Simulation summary

Interstitial argon (Ar$_{\mathrm{i}}$) diffusion in iridium oxide [P4$_{2}$/mnm] (highest-energy transition state of 3D migration, Ar with 3 Ir and 6 O neighbors, host Ir off-site) was studied in DFT (r2SCAN), where its lower local-mode energy ħω_⊥ of argon transverse to the path (frozen host) equals 42 meV and its vibrational quantum of Ar for the higher of two modes orthogonal to the reaction coordinate (rigid host) equals 56 meV.